Computed values

compound, symmetry, case, theory, remark, result
reaction Ru(PhEt)(chd)* → Ru(PhEt)* + chd* on Ru(10-15) precovered with 1.2 PhEt per nm², -, "1.69 nm² cell, PhEt: ethylbenzene, chd: 1,3-cyclohexadiene", optB88-vdW//rev-vdW-DF2, "the same calculation in rev-vdW-DF2 missed its lab check on clean surfaces' barriers; close to its periodic image, so may depend on the cell's size", "TS energy vs. gas-phase reactant -4.72 eV; change in apparent activation energy relative to the clean surface, both measured from the gas phase 0.12 eV"
Nb_3/TiC(100) (clean surface), -, -, r²SCAN+rVV10, "this method missed its lab check; reactions weren't searched for, so a lower one may exist", energy of the surface-bond-breaking configuration relative to the lowest-energy intact configuration -0.17 eV
3C-SiC, F-43m, "Ta_{C}, net charge +3, off-centre Ta in the optimised geometry, akin to an interstitial with an adjacent vacancy", HSE06 (partly with r²SCAN force constants) + T-matrix, not checked against measurements; the defect's scattering is probably a little low; a charged defect's resonance can depend on the cell's size, "lowest resonance frequency in phonon scattering from the phase shifts, including broad resonances 3.5 THz"
β-Si3N4(0001) surface terminated with 6.0 NH2 and 6.0 NH per nm², -, "band of the skeletal bend at C bonded to Mo and O (mixed with the skeletal bend at Mo bonded to five C and N; one mode per cell) at the reacting site after the step Mo(CO)6 → Mo(CO)5* + CO, in-plane cell area of 1.5 nm²", r²SCAN+rVV10, the product may have lower forms, contribution of the assigned motion to the band 61 %
the gas-phase ligand exchange SiHF3 + AlH3 → SiH2F2 + AlH2F, -, -, PBE0-D3(BJ)//ωB97X-D3(BJ), not checked against measurements, ΔH‡(298 K) relative to separated reactants on the singlet surface -7.7 kJ mol⁻¹
Mo diffusion along the Σ3 (111)[1-10] symmetric tilt grain boundary in fcc Ir, -, -, DFT-r2SCAN, this method missed its lab check, energy penalty for substitutional occupancy by Mo relative to its most stable state there 0.00 eV; energy difference between the substitutional Mo–vacancy pair on Ir sites and the most stable state of Mo there 1.16 eV
"Ba-Ta co-doped m-ZrO2 (P21/c), 6.25 cat% Ba and 12.5 cat% Ta", -, "zero stress, one Zr26Ta4Ba2O64 special quasirandom structure (SQS)", r²SCAN+rVV10, not checked against measurements, total energy relative to the ferroelectric orthorhombic phase (Pca21) -38.6 meV per formula unit
alpha-Al2O3, R-3c, "interstitial Rh, charge +2, spin 1/2, about Ci symmetry, nucleus: Al with 6 O at 1.80 to 2.09 Å and 1 Rh at 2.27 Å, 2.27 Å from the atom with the most spin, mean of 2 alike", r²SCAN on HSE06 geometries, the isotropic part lacks core polarization, a_iso(²⁷Al) -9.43 MHz; b(²⁷Al) = (A_∥ − A_iso)/2 0.81 MHz
W(110)/wz-Ga0.67Sc0.33N(0001)/W(110) heterostructure under short-circuit conditions, -, "d = 8 cation planes, chain-ordered alloy (zigzag chains of the minority cation), bcc W with in-plane lattice fixed to the film's, single domain", r²SCAN+rVV10, not checked against measurements, average out-of-plane polar cation–anion displacement in the bulk 0.58 Å
silicon (space group Fd-3m) substitutionally doped with zinc to 3.9×10²⁰ atoms/cm³ (0.781 atomic percent), -, "neutral dopants in a periodic supercell, undoped r2SCAN lattice parameters, without SOC", LAK on r²SCAN geometries, not checked against measurements; its carriers are neither clearly free nor bound; the valence band edge is ill-defined, "doping-induced shift of the lowest level of the split valence band edge (minority spin) -0.231 eV; lowest E_v sublevel spectral weight (minority spin) 43 %; minority-spin VB edge shift (doped − undoped), second-lowest split level 0.307 eV; spectral weight of the second-lowest VBM-derived level (minority spin) 55 %"
zincblende SiGe, F-43m, "W_{i}, an ordered alloy, charge +1, spin 1/2, about C3v symmetry, nucleus: Si with 4 Ge at 2.40 to 2.51 Å and 1 W at 2.44 Å, 2.44 Å from the atom with the most spin, mean of 3 alike", r²SCAN on HSE06 geometries, sensitive to the k-mesh, Voronoi spin population of the atom 0.019 electrons
restructured form of amorphous HfO2 with F, -, "recoil ejection of O from the surface, O atom 3.15 Å below the topmost atom, with 3 O-Hf bonds to the surface, recoil along the outward surface normal, 1.19 nm² cell, 0 K", r²SCAN+rVV10 on r²SCAN geometries, not checked against measurements; a learned potential made the glass, unrelaxed removal energy of neutral O (all atoms fixed) 9.72 eV
SiH2Cl adsorbed on Ni/Si-terminated NiSi(111) precovered with 1.9 (EtCp) per nm², -, 1.54 nm² cell, r²SCAN+rVV10//rev-vdW-DF2, the same calculation in rev-vdW-DF2 missed its lab check on clean surfaces; the clean surface's cell may differ in width, ΔE_ads relative to the clean surface (positive = weaker adsorption) -0.02 eV
vacuum-separated Hf0.5Zr0.5O2 (011) slab containing 8 cation planes and constructed from the non-centrosymmetric orthorhombic structure (space group Pca2_1), -, "polar axis along [001], Hf and Zr ordered in alternate layers, 1×2 supercell, OH⁻ and H⁺ adsorbed on the positive and negative faces respectively, 3 of each per 75 Å²", one-shot HSE06 on r²SCAN+rVV10 orbitals and geometries, not checked against measurements; includes the effect of the field from its faces' net charge; it may have no barrier to the lower form; only metastable, "surface excess energy per unit area relative to the parent crystal and gaseous H2O at 0 K, averaged over both sides 0.928 J/m2; formation energy relative to monoclinic P21/c bulk and gas-phase H2O at 0 K 337.5 meV per cation"
InGaZnO4, P2/m, "Rh_{Ga}, Ga and Zn ordered in rows, charge -1, spin 1/2, about Cs symmetry, nucleus: O with 2 Ga at 1.87 to 2.15 Å and 2 Zn at 1.99 Å, 3.67 Å from the atom with the most spin", r²SCAN on HSE06 geometries, -, e²qQ/h for ¹⁷O -2.43 MHz; Voronoi spin population of the atom 0.010 electrons
TiSi2, Cmcm, "Re_{Ti}, chemical potentials bounded by the elemental phases or spontaneous vacancy formation, competing compounds not considered", optB86b-vdW on r²SCAN geometries, not checked against measurements, heat of solution of bulk rhenium at the Ti-rich limit 2.38 eV; heat of solution of bulk rhenium at the Si-rich limit 0.68 eV
gaseous SiH3(dmp), -, name: (3-dimethylaminopropyl)silane, G0W0@ωB97X-D3(BJ)//ωB97X-D3(BJ), not checked against measurements, "binding energy of the occupied level numbered 16 from the HOMO, degenerate sets counted once 20.5 eV; binding energy of the occupied level numbered 17 from the HOMO, degenerate sets counted once 22.4 eV; binding energy of the occupied level numbered 18 from the HOMO, degenerate sets counted once 23.1 eV; binding energy of the occupied level numbered 19 from the HOMO, degenerate sets counted once 24.8 eV; binding energy of the occupied level numbered 20 from the HOMO, degenerate sets counted once 28.7 eV"
amorphous In-Ga-Zn oxide (In:Ga:Zn = 2:1:3), -, "Zn atom (bonded to 4 O; 2.50 Å from the defect) at interstitial H (charge +1; as a hydroxyl; nearest metals Zn at 2.5 Å, Zn at 2.5 Å, Zn at 2.6 Å, In at 2.7 Å and In at 3.2 Å)", HSE06 on r²SCAN geometries, such values missed their lab check; a learned potential made the glass; includes a lasting rearrangement of the glass, QCC C_Q for Zn-67 25.1 MHz
"(CH3)2NNH2(ads) → N(CH3)2(ads) + NH2(ads) on F-covered Mo(110), initial F coverage 10.7 atoms nm⁻²", -, in-plane cell area 1.12 nm², harmonic transition-state theory on rev-vdW-DF2, "this method missed its lab check on clean surfaces' barriers; the layer rearranges into a higher form than its reference, and a lower one may exist; the layer has a lower arrangement that the search missed; may be too fast, as any rise to the separated fragments isn't counted", log10 of the rate constant of the forward reaction in s⁻¹ at 200 °C 8.5; log10 of the rate constant of the forward reaction in s⁻¹ at 300 °C 9.4; log10 of the rate constant of the forward reaction in s⁻¹ at 400 °C 10.1
formation of SiF3(OP(O)(OH)2) and Sn(OH)4 from H3PO4 and Sn(OH)3(OSiF3) in water, -, "in pure water, 1 M undissociated molecules, continuum solvation only", LC-ωPBE-D3(BJ)/SMD//B3LYP-D4, checked against only a few measurements, change in Gibbs energy on reaction at 25 °C 26.6 kJ mol⁻¹
β-Ga2O3, -, "Hf_{Ga}–Be_{Ga} pair, S = 1/2 center of charge +1 and roughly C1 symmetry, on one Ga site coordinated by 4 O at 1.84 Å on average and another by 6 O at 2.00 Å on average", DD-PBE0 on HSE06 geometries, -, spin population summed over all Be atoms -0.01 electrons; spin population summed over all Ga atoms -0.01 electrons; spin population summed over all Hf atoms 0.00 electrons; spin population summed over all O atoms 1.02 electrons
diamond cubic Si, -, "Si_{i}, μ_tot(q = 0) = 0 μB, μ_tot(q = -1) = 1 μB", DFT-r2SCAN, one charge would lose its carrier to a band; such energies were too low in their lab check, vertical emission energy for radiative capture of a hole by the defect in charge state -1 0.73 eV
bare monoclinic ZrO2(-111), -, "O atom (bonded to 2 O, and to Zr of the surface) of intact adsorbed O3, coverage 0.75 per nm²", r²SCAN ΔSCF on r²SCAN+rVV10 geometries, "its lab check passed, but had no case like this; less sure, as electrons probably drifted into a level that the hole pulls down", binding energy E_b of the oxygen 1s level with respect to the vacuum level of the surface without adsorbates (calibrated to one measured line) 540.08 eV; O 1s binding energy shift relative to the substrate peak 4.93 eV; ΔBE_final(O 1s) vs. substrate peak 0.50 eV
V2AlC, P63/mmc, "In migration by the vacancy mechanism, on Al's site, paired with a vacancy of Al", DFT-r2SCAN, this method missed its lab check, diffusion activation energy at constant vacancy concentration 0.64 eV
polar o-ZrO2 co-doped on the cation sublattice with Ga (9.38%) and V (9.38%), -, "zero stress, one Zr26Ga3V3O64 special quasirandom structure (SQS)", DFT-r2SCAN, not checked against measurements; the polar phase is strongly distorted, K_VRH 151 GPa; shear modulus (Voigt–Reuss–Hill average) 65 GPa
wurtzite-structure AlN containing 25 at.% strontium and 25 at.% tin relative to total cations, -, "zero stress, one Al24Sr12Sn12N48 SQS supercell, coherent switching path through the planar layered-hexagonal structure", r²SCAN+rVV10, -, cell volume per cation at the saddle point 26.58 Å3; c/a ratio in the transition-state geometry 1.249; computed E_gap (at the transition state) 0.75 eV
hydroxylated (0001) surface of wurtzite ZnO with 5.6 bridging OH groups per nm², -, "C atom (in C4H10In; bonded to 3 H and C; one of 2 alike) of the adsorbed product of the step O-H* + InEt3 → O-InEt2* + C2H6, θ = 0.92 nm⁻²", r²SCAN ΔSCF on r²SCAN+rVV10 geometries, "its lab check passed, but had no case like this; the slab has an unscreened polarization field; the slab's own field lowers the top's lines by roughly 0.2 eV against the substrate's; the product may have lower forms", binding energy E_b of the carbon 1s level with respect to the vacuum level of the surface without adsorbates (calibrated to one measured line) 288.17 eV
ZnF2(101), -, "reaction Zn* + F* + Hacac(g) → Zn(acac)* + HF(g) at a top Zn atom (originally bonded to 5 F), 1.32 nm² cell", HSE06-D3(BJ)//r²SCAN+rVV10, not checked against measurements, reaction energy of the ligand uptake step -0.48 eV
α-cristobalite SiO2(101) with 4.9 single silanols per nm², -, "etch step (*O)2(*S)SiF + HF(g) + NH3(g) → (*O)2SiF2 + *SH + NH3(g) (HF breaking the Si-S back bond, with NH3 as the proton's relay; S in place of one of the site's O neighbours), 1.63 nm² cell", HSE06-D3(BJ)//r²SCAN+rVV10, r2SCAN+rVV10 missed its lab check on barriers; a proton is already shared or passed in the adsorbed state, "forward barrier from the adsorbed state 1.17 eV; overall E_a (max. rise from any state to a later one, incl. desorption) 1.60 eV"
VN, P-6m2, "vacancy-mediated manganese diffusion, substitutional on the V site, paired with a V vacancy, chemical potentials limited by the elemental phases or spontaneous vacancy formation, competing compounds neglected", optB86b-vdW on r²SCAN geometries, the same calculation in r2SCAN missed its lab check; diffusion in real samples may be far faster, V-rich activation energy for diffusion via equilibrium vacancies 7.11 eV; N-rich activation energy for diffusion via equilibrium vacancies 4.38 eV
Al6Re, Cmcm, 0.2 at% Re above stoichiometry, RPBE + dilute-defect thermodynamics, the same calculation in r2SCAN missed its lab check on diffusion in compounds; a lower path may exist, "apparent activation energy of a-axis diffusion by the Re interstitial mechanism at 300 °C, including defect formation and migration 2.31 eV"
GaP, F-43m, "phosphorus recoil atom, PKA coordinated by 4 Ga, 144-atom supercell, 0 K, recoil direction [1 0.08 0.09], 55° from the direction to a bonded neighbor, impact parameter 1.4 Å with the Ga atom 4.3 Å ahead", r²SCAN molecular dynamics, not checked against measurements; from the kinematics of one head-on collision with a free atom, minimum xenon ion kinetic energy to reach the recoil threshold for any stable defect 24.3 eV; E_min of electrons to transfer E_d (any surviving defect) 180 keV